Calculated properties

Cd3 S1 Te3 Zn1 (Pmm2); MACE-MPA-0 (machine-learned potential); GH: 15.22 GPa; Hill-averaged Young's modulus: 40.28 GPa; maximum zone-centre phonon frequency ω_max of the modelled cell: 236.6 cm^-1; energy of mixing ΔE_mix (reference states: Cd₃ZnS₄ and Cd₃ZnTe₄, both in space group Pmm2): 34.56 meV atom⁻¹; Poisson's ratio (Voigt–Reuss–Hill average): 0.323; vL (polycrystal): 3.313 km s⁻¹
Mn5 Mo1 (C2/m); DFT-PBEsol; bulk modulus B0: 257 GPa
Au1 Ba2 Cu1 (R3m); DFT (r2SCAN); calculated density: 5.794 g/cm³; mean distance to the closest neighbouring atom: 3.014 Å; lattice parameter a: 4.608 Å; c lattice constant: 25.02 Å; average distance from the Au site to its 3 nearest neighbors: 2.660 Å
In2 Li1 P1 S2 (I4̄m2); vdW-DF-cx; calculated minimum vertical band gap: 1.140 eV
Al2 Nb1 Pt1 (P4/mmm); DFT-PBEsol; softest optical mode frequency at q = 0 (negative if unstable): 89.33 cm^-1
Cd4 La1 Y1 (F4̄3m), in the Mg₄LaY lattice; DFT (r2SCAN) (remark: without LO-TO splitting); highest Γ-point phonon frequency: 145 cm^-1
As2 Ba1 Ir1 Ni1 (I4̄m2); HSEsol+SOC; density of states N(E) averaged over approximately EF ± 0.2 eV: 0.571 states/eV per atom
Cs1 N2 P1 (Fd3̄m); MACE-MPA-0 (machine-learned potential); bulk modulus B0: 140 GPa